Within DFT-PBE, fluorite-type SrCl2 (Fm-3m) (-3% uniaxial strain along [111]) is found to have a strain energy of 1.861 meV per atom and a tension-positive uniaxial stress of -0.764 GPa.